Computed values

Crystal & Space group & Case & Theory & Remark & Formation energy [eV] \\
\hline
Hg2Zn4SeTe5 & P3m1 & neutral Zn-on-Hg antisite (next to 3 Se and 1 Te), 48-atom cell, from the pure elements & AM05 & doubtful: it includes the strain energy of another functional's geometry & -0.3 \\
Ga1 In6 N7 & Imm2, no. 44 & neutral $\mathrm{In_{i}}$, vs. pure elements, 28 atoms/cell & PBEsol+D3(BJ) & doubtful: it includes the strain energy of another functional's geometry & 5.3 \\